Calculated properties

An O atom (of a hydroxyl; neighbours Ga at 1.92 Å (which has 5 O), In at 2.14 Å (6 O), In at 2.25 Å (6 O); H at 1.021 Å; 1.02 Å from the defect) at interstitial H (charge +1; as a hydroxyl; nearest metals Ga at 2.4 Å, In at 2.5 Å, Ga at 2.5 Å, In at 2.5 Å and In at 2.6 Å) in a-In-Ga-O (cation ratio In:Ga = 3:1) (broadening of 1 eV, energy axis shifted so the ZnO peak matches experiment) was studied in r2SCAN with half a core hole (remark: such values missed their lab check; a learned potential made the glass; the structure isn't a minimum in HSE06), where its E_onset (O K-edge, σ = 0.25 Mb) equals 533.48 eV, its centre of gravity of the oxygen K-edge X-ray absorption spectrum over 528–548 eV equals 540.87 eV, its O K-edge XANES peak energy (peak 1 of 2) equals 534.8 eV and its hν at the 2nd of 2 O K-edge absorption maxima equals 541.6 eV. Within PBE0-D3(BJ), the gas-phase reaction ReCp(CO)2(thf) → ReCp(CO)2 + THF (thf: tetrahydrofuran) (remark: not checked against measurements) is found to have a bond dissociation energy at 298 K (as an enthalpy) of 121.6 kJ/mol and an entropy change of the reaction at 298 K and 1 bar of 171 J/(mol K). Within BEEF-vdW on rescaled rev-vdW-DF2 geometries, one Cl dopant at a first-layer Ru lattice site of the Ru(10-10) slab (relaxed Cl position: off-site) (remark: the same calculation in rev-vdW-DF2 missed its lab check on pure metals; metastable, as the impurity lies lower away from the site) is found to have a reaction energy for substituting Cl for Ru, consuming HCl(g) and yielding ½ H₂(g) and Ru(s) of -0.44 eV and an energy of the impurity at this site relative to the same kind of site 4.6 Å deep (negative means more stable here) of -4.99 eV. Within HSE06 on r2SCAN+rVV10 geometries, an (010)-oriented 180° domain boundary in polar orthorhombic HfO₂, space group Pca2_1 (polar layers offset by ½ cell, tetragonal pattern unchanged, biaxial strain +1% in the plane normal to the polar axis) (remark: not checked against measurements; no true barrier, as the top lies below an end in this method) is found to have a barrier for the whole wall to move one step, with oxygen staying in its cation tetrahedron of -2.7 mJ/m². Within DFT-r2SCAN, an O atom (bonded to 2 In and 1 Ga at 1.82 to 2.08 Å) in amorphous In-Ga-Zn oxide (In:Ga:Zn = 10:1:1) (defect-free, quenched sample 2) (remark: such values missed their lab check; a learned potential made the glass) is found to have an oxygen-17 quadrupolar coupling C_Q of 4.99 MHz and an EFG asymmetry parameter η of 0.29. C in place of one N atom in the top plane of the TiN(100) surface was studied in RPBE on rescaled rev-vdW-DF2 geometries (remark: the same calculation in rev-vdW-DF2 missed its lab check on pure metals; run without spin, though it may be magnetic), where its substitution energy (C taken from gaseous CH4 minus 2 H2, N returned to gaseous NH3 minus 3/2 H2) equals 1.93 eV and its energy of the impurity at this site relative to the same kind of site 4.3 Å deep (negative means more stable here) equals 0.25 eV. Within PBEsol + Landauer transport, the (10-13) twinning boundary in the WC-type phase of MoP (remark: the same calculation in r2SCAN missed its lab check on pure metals' clean boundaries) is found to have an areal resistance of 1.42 fΩ m², an average electron reflection coefficient of 51.4 % and a Landauer conductance per unit area of 0.3618 ×10¹⁵ S/m². Within ωB97M-V with measured sublimation enthalpies and rev-vdW-DF2's formation energy of the solid, the reaction [RhCl(CO)2]2(g) + SiHCl3(g) + 2 H2(g) → Rh2Si(s) + 4 CO(g) + 5 HCl(g) (remark: this method missed its lab check) is found to have a heat of reaction at 298 K (ΔH) of 1.22 eV.